Computed values

CdSe(10-10) (P63mc)/Rb2TeCl6(100) (Fm-3m), fit 3; r²SCAN+rVV10 with HSE06 band edges; valence band step from Rb2TeCl6 to CdSe 1.31 eV; conduction band step from Rb2TeCl6 to CdSe -0.305 eV
Pt(111) (Fm-3m)/Ca2Sn(100) (Pnma); r²SCAN+rVV10 (remark: this method failed a lab check: work of separation); work per unit area to separate the interface into two free surfaces 2.53 J/m^2
I4/mmm Gd2BiO2(001) on I-4 ZnAl2Te4(100); r²SCAN+rVV10 (remark: this method failed a lab check: work of separation); work per unit area to separate the interface into two free surfaces 1.58 J/m^2
Fm-3m Cu(100) on P4mm BaTiO3(100); r²SCAN+rVV10 with HSE06 band edges (remark: this method failed a lab check: a barrier's change between two metals on one substrate); φBn 0.120 eV; φBp 3.16 eV